Calculated properties

| Compound | Method | Remark | Result |
|---|---|---|---|
| ruthenium diboride-structured RuB₂(110) covered by Au(001) | r2SCAN+rVV10 | - | W_sep 2.88 J/m²; work of adhesion (limited to the metal's work of cohesion) 2.79 J/m²; angle of contact 0 °; interfacial distance 1.97 Å |
| 4H SiC(101̄0) grown on tetragonal CsAgO(100) | r2SCAN+rVV10 | - | W_sep 1.73 J/m²; closest atomic contact across the interface 1.63 Å; interface dipole barrier 2.84 eV |
| CaCu5-type YCo₅(101̄0) grown on monoclinic TaAs₂(100) | r2SCAN+rVV10 | - | W_sep 2.95 J/m²; closest atomic contact across the interface 2.25 Å; ΔΦ (YCo₅ relative to TaAs₂) -0.08 eV |
| L12 TmIn₃(110) grown on cubic Bi₂Sn₂O₇(110) | r2SCAN+rVV10 | this method failed a lab check: work of separation | W_sep 2.20 J/m² |
| F-43m ZnSe(110) on P63/mmc MgMoN2(10-12) | r2SCAN+rVV10 | - | W_sep 0.60 J/m²; closest atomic contact across the interface 1.88 Å; interface dipole barrier 0.05 eV |
| I4/mcm Ir3Si(001) on Pm-3n Nb3Au(100) | r2SCAN+rVV10 | - | W_sep 5.60 J/m²; closest atomic contact across the interface 2.56 Å; ΔΦ (Ir₃Si relative to Nb₃Au) 0.80 eV |
| γ-Ca₂GeO₄(101) grown on zircon-type ZrSiO₄(100) | r2SCAN+rVV10 | - | W_sep 1.54 J/m²; closest atomic contact across the interface 2.05 Å; interface dipole barrier -2.41 eV |
| α-V₃S(110) grown on β-BeO₂H₂(001) | r2SCAN+rVV10 | this method failed a lab check: work of separation | W_sep 0.74 J/m² |
| orthorhombic CuTe(001) grown on monoclinic Y₂SiO₅(111̄) | r2SCAN+rVV10 | this method failed a lab check: work of separation | W_sep 0.42 J/m² |
| CaF2-type NiSi₂(111) grown on hexagonal SrAgP(0001) | r2SCAN+rVV10 | this method failed a lab check: work of separation | W_sep 1.27 J/m² |
| anosovite-type Ta₃N₅(001) grown on monoclinic Ba₂TiO₄(101̄) | r2SCAN+rVV10 | - | W_sep 1.79 J/m²; closest atomic contact across the interface 1.93 Å; interface dipole barrier 0.47 eV |
| trigonal PtSe₂(0001) grown on cubic ThN(111) | r2SCAN+rVV10 | - | W_sep 2.95 J/m²; closest atomic contact across the interface 3.02 Å; ΔΦ (PtSe₂ relative to ThN) 1.24 eV |
| α-Zn₂SiO₄(213̄1) grown on hexagonal Na₃As(0001) | r2SCAN+rVV10 | - | W_sep 1.63 J/m²; closest atomic contact across the interface 2.15 Å; interface dipole barrier 2.26 eV |
| F-43m InSb(110) on P4/nmm NdSF(001) | r2SCAN+rVV10 | - | W_sep 0.31 J/m²; closest atomic contact across the interface 3.43 Å; interface dipole barrier -0.43 eV |
| monoclinic Ta₂O₅(100) grown on hexagonal AlN(112̄0) | r2SCAN+rVV10 | - | W_sep 2.76 J/m²; closest atomic contact across the interface 1.82 Å; interface dipole barrier 1.39 eV |
| lithiophosphate-structured Li₃PO₄(110) covered by Ru(0001) | r2SCAN+rVV10 | this method failed a lab check: a work of adhesion's change between two substrates | W_sep 0.76 J/m²; work of adhesion (limited to the metal's work of cohesion) 0.76 J/m²; angle of contact 140 ° |
| I4/mmm Ca4Bi2O(001) on Pn-3m SiC2N4(100) | r2SCAN+rVV10 | - | W_sep 1.07 J/m²; closest atomic contact across the interface 2.38 Å; interface dipole barrier -2.14 eV |
| rock salt-structured TiN(001) covered by Rh(001) | r2SCAN+rVV10 | - | W_sep 3.36 J/m²; work of adhesion (limited to the metal's work of cohesion) 3.36 J/m²; angle of contact 85 °; interfacial distance 2.02 Å |
| cubic ZnTe(110) grown on cubic CdSe(110) | r2SCAN+rVV10 | - | W_sep 0.94 J/m²; minimum atom–atom separation across the interface 2.45 Å; interface dipole potential step 0.01 eV |
| C49 ZrSi₂(010) grown on monoclinic As₂Te₃(201) | r2SCAN+rVV10 | this method failed a lab check: work of separation | W_sep 2.36 J/m² |
| hexagonal NbSi₂(101̄1) grown on orthorhombic BeSiN₂(010) | r2SCAN+rVV10 | this method failed a lab check: work of separation | W_sep 2.16 J/m² |
| B1 NdTe(100) grown on face-centered cubic Rh(111) | r2SCAN+rVV10 | - | W_sep 2.72 J/m²; closest atomic contact across the interface 2.59 Å; ΔΦ (NdTe relative to Rh) -2.22 eV |
| cubic ScAuSn(110) grown on cubic BaF₂(110) | r2SCAN+rVV10 | - | W_sep 1.05 J/m²; closest atomic contact across the interface 2.01 Å; interface dipole barrier 2.02 eV |
| P42/mnm GeO2(110) on P-4m2 AlInAs2(100) [zincblende (110)] | r2SCAN+rVV10 | - | W_sep 0.95 J/m²; closest atomic contact across the interface 1.83 Å; interface dipole barrier 1.14 eV |
| P-3m1 Tm2O2S(0001) on I4/mcm SrS2(100) | r2SCAN+rVV10 | - | W_sep 0.62 J/m²; closest atomic contact across the interface 2.50 Å; interface dipole barrier -0.34 eV |
| orthorhombic perovskite-structured CaSnO₃(001) covered by Sb(0001) | r2SCAN+rVV10 | this method failed a lab check: a work of adhesion's change between two substrates | W_sep 0.43 J/m²; work of adhesion (limited to the metal's work of cohesion) 0.43 J/m²; angle of contact 65 ° |
| hexagonal WSe₂(0001) grown on half-Heusler LiAlGe(110) | r2SCAN+rVV10 | - | W_sep 0.32 J/m²; closest atomic contact across the interface 2.81 Å; interface dipole barrier 0.08 eV |
| A15 Nb₃Te(110) grown on tetragonal FePt(100) | r2SCAN+rVV10 | - | W_sep 4.79 J/m²; closest atomic contact across the interface 2.54 Å; ΔΦ (Nb₃Te relative to FePt) -1.16 eV |
| orthorhombic Pd₃S(110) grown on β-ZrMo₂O₈(001) | r2SCAN+rVV10 | this method failed a lab check: work of separation | W_sep 0.96 J/m² |
| two-layer PdTe slab | r2SCAN+rVV10 | this method failed a lab check: work of separation | work of separation W_sep 0.847 J/m² |
| Al-terminated 211 MAX-structured Ti₂AlN(0001) covered by In(101) | r2SCAN+rVV10 | - | W_sep 1.45 J/m²; work of adhesion (limited to the metal's work of cohesion) 1.03 J/m²; angle of contact 0 °; interfacial distance 2.50 Å |
| monoclinic Al₂O₃(100) grown on tetragonal InGaP₂(001) [zincblende (100)] | r2SCAN+rVV10 | - | W_sep 0.50 J/m²; closest atomic contact across the interface 2.13 Å; interface dipole barrier -0.90 eV |